Calculated properties

Compound, Space group, System, Functional, Remark, Result
Ba2MgSeO6, Fm-3m, -, mBEEF, -, volume 12.7 Å³ per atom
W4V2CN, P-3m1, -, MACE-MPA-0 (machine-learned potential), -, lowest optical phonon at the zone centre (negative if imaginary) -60.84 cm⁻¹
ordered Mg0.5Zn0.5Se, Pmma, -, DFT-r2SCAN, -, mean electron mass 0.16 electron masses
WPtNi2 intermetallic, I-4m2, -, SG4, -, calculated band gap 0.00 eV
K2AlTlI6, R3, -, MVS, -, calculated band gap 2.51 eV
TiCu4ZnAl2, P4/mmm, -, DFT-r2SCAN, -, lattice constant a 4.030 Å; lattice constant c 6.476 Å; density 6.654 g/cm³; mean distance to the nearest neighbour 2.565 Å
In3Ga4NAs6, Cm, -, DFT-PBEsol, -, volume 22.8 Å³ per atom
Ag2LiAsTeSe3, P1, -, r2SCAN+D3(BJ), doubtful: it includes the strain energy of another functional's geometry, energy of mixing from Ag2LiAsSe4 and Ag2LiAsTe4 in the I-4 structure -3.044 meV/atom
Ru2AlP, P4/mmm, -, DFT-PBEsol, -, elastic constant C13 136.6 GPa; elastic constant C33 435.1 GPa; elastic constant C44 86.49 GPa; Drude plasma energy (mean over directions) 5.486 eV; Drude plasma energy (in the basal plane) 5.917 eV; Drude plasma energy (along c) 4.503 eV
YBaCuFeO5, P4mm, uniaxial [001] strain of +1%, DFT-r2SCAN, not the ground state, volume 13.0 Å³ per atom
HfNb3Si2C6, P3m1, -, optB88-vdW, -, energy of formation -0.03 eV per atom
ordered Zr0.25Ti0.75Se2, R-3m, -, rVV10, -, volume 24.1 Å³ per atom
In3Ga5P2As6, R3m, +0.8% biaxial strain parallel to (0001), MACE-MPA-0+D3(BJ) (machine-learned potential), -, "energy relative to the unstrained cell 1.252 meV/atom; mean in-plane stress, positive in tension 1.016 GPa"
Na2LiGaI4 (sodium lithium gallium iodide), I4/mmm, -, HLE16, -, mean electronic relative permittivity 3.513; long-wavelength refractive index (mean over directions) 1.874; birefringence (extraordinary less ordinary index) -0.107
MoN2 (molybdenum nitride), P63/mmc, uniaxial [11-20] strain of -2.4%, DFT-r2SCAN, -, volume 9.3 Å³ per atom
rutile GeO2, P42/mnm, +4.5% shear deformation between [001] and [110], DFT-r2SCAN, -, energy relative to the unstrained cell 9.326 meV/atom; shear stress 7.137 GPa
tulameenite (FePt2Cu), -, -, PBEsol+SOC, -, "density of states within about 0.2 eV of the Fermi level 0.673 states/eV per atom; largest spin moment on one atom 2.948 μB; largest orbital moment on one atom, in size 0.066 μB"
Ba2InO3Br, P4/nmm, -1% biaxial strain in the (001) plane, r2SCAN+D3(BJ), -, volume 19.7 Å³ per atom
Ta2Nb2AsN3, Pmm2, +1.6% biaxial strain parallel to (001), DFT-PBEsol, -, lowest optical phonon at the zone centre (negative if imaginary) 82.65 cm⁻¹
BaSrCuAs2 (barium strontium copper arsenide), Cmc21, +4.5% shear deformation between [001] and [010], PET-MAD-S 1.6 (machine-learned potential), doubtful: it relaxed to a cell whose proportions differ from the given one's by over 8%, lowest optical phonon at the zone centre (negative if imaginary) 52.79 cm⁻¹
inverse spinel Cd2SnO4, Imma, -, DFT-r2SCAN, -, lowest optical phonon at the zone centre (negative if imaginary) 61.04 cm⁻¹; mean lattice thermal conductivity at 300 K 9.092 W/(m K); mean lattice thermal conductivity at 300 K with a single isotope of each element 9.238 W/(m K)
ordered Hf0.75Zr0.25C, P4/mmm, -, DFT-HSE06, -, volume 12.6 Å³ per atom
GaAl2P2Sb, I-4m2, +1% biaxial strain parallel to (001), DFT-PBEsol, without LO-TO splitting, top optical phonon 405 cm⁻¹
MgCd2HgS4 (magnesium cadmium mercury sulfide), I-42m, +0.5% biaxial strain parallel to (001), DFT-r2SCAN, -, strain normal to the (001) plane -0.738 %